DFT results

crystal & symmetry & method & remark & formation energy referenced to the R$\bar{3}$ phases of NaMnCl$_{3}$ and LiMnCl$_{3}$ [meV per atom] \\
\hline
NaLiMn$_{2}$Cl$_{6}$ & R3, No. 146 & LDA & doubtful: it includes the strain energy of another functional's geometry & 4.604 \\